CoNi3 (space group P-6m2), +1% biaxial strain in the (0001) plane / MEAM (force field) / strain energy: 2.635 meV/atom / average of the two in-plane principal stresses (tension taken as positive): 3.752 GPa
D019 WCo3 (space group P63/mmc), -1.2% biaxial strain in the (0001) plane / EAM (force field) / strain energy: 4.589 meV/atom / average of the two in-plane principal stresses (tension taken as positive): -5.212 GPa
21H-SiC, -1% biaxial strain parallel to (0001) / SevenNet-0 (machine-learned potential) / strain energy: 3.249 meV/atom / average of the two in-plane principal stresses (tension taken as positive): -5.055 GPa
Ta$_2$Se$_3$ (space group P2$_1$/m, #11), +1.5% biaxial strain parallel to (100) / PET-OMAD-S (machine-learned potential) / strain energy: 4.280 meV/atom / average of the two in-plane principal stresses (tension taken as positive): 2.239 GPa
TiBaS$_4$ (space group C2/c, #15), +2% (100) biaxial strain, out-of-plane dimension fixed / MACE-MPA-0 (machine-learned potential) / strain energy: 5.341 meV/atom / average of the two in-plane principal stresses (tension taken as positive): 1.473 GPa
HgB$_2$GeO$_6$ (space group R$\bar{3}$, #148), -0.75% biaxial strain parallel to (11$\bar{2}$0) / PET-OMAD-S (machine-learned potential) / strain energy: 0.836 meV/atom / average of the two in-plane principal stresses (tension taken as positive): -1.819 GPa
SnPbMgTe$_3$ (space group P3m1, #156), uniaxial [0001] strain of -3% / DFT-LDA / strain energy: 3.590 meV/atom / tension-positive uniaxial stress: -1.233 GPa
RbCs$_2$AsF$_6$ (space group Fm$\bar{3}$m, #225), +2.4% (110) biaxial strain, out-of-plane dimension fixed / MACE-MPA-0 (machine-learned potential) / strain energy: 4.693 meV/atom / average of the two in-plane principal stresses (tension taken as positive): 1.290 GPa
Hf2ZrTiN4 (space group C2/m), +3% biaxial strain in the (100) plane / PET-MAD-S 1.6 (machine-learned potential) / strain energy: 22.69 meV/atom / average of the two in-plane principal stresses (tension taken as positive): 10.65 GPa
Mg2AsP7 (space group P1), -3% uniaxial strain along [001], other dimensions held / PET-OMAD-S (machine-learned potential) / strain energy: 7.328 meV/atom / tension-positive uniaxial stress: -3.988 GPa
Al$_2$CuS$_3$I (space group Cm, #8), under uniaxial strain of +4.5% in the [100] direction, other dimensions fixed / PET-MAD-S 1.6 (machine-learned potential) / strain energy: 11.67 meV/atom / tension-positive uniaxial stress: 3.645 GPa
Al$_2$CoSO$_8$ (space group Cmmm, #65), -1.6% biaxial strain parallel to (001) / r²SCAN (remark: doubtful: two programs disagree under PBEsol) / strain energy: 7.028 meV/atom
orthorhombic ZnGeN2 (space group Pna21), -1% uniaxial strain along [001] / PET-MAD-S 1.6 (machine-learned potential) / strain energy: 1.256 meV/atom / tension-positive uniaxial stress: -3.473 GPa
ordered Cd$_{0.2}$Zn$_{0.8}$Se$_{0.8}$Te$_{0.2}$ (space group R3m, #160), +1% biaxial strain parallel to (0001) / r²SCAN / strain energy: 1.543 meV/atom / average of the two in-plane principal stresses (tension taken as positive): 1.060 GPa
ordered In$_{0.4}$Ga$_{0.6}$As (space group Imm2, #44), +2% biaxial strain parallel to (001) / WC / strain energy: 5.510 meV/atom / average of the two in-plane principal stresses (tension taken as positive): 1.692 GPa
VTa$_2$HfC$_3$ (space group R3m, #160), +1% biaxial strain parallel to (0001) / MACE-MPA-0 (machine-learned potential) / strain energy: 3.958 meV/atom / average of the two in-plane principal stresses (tension taken as positive): 5.167 GPa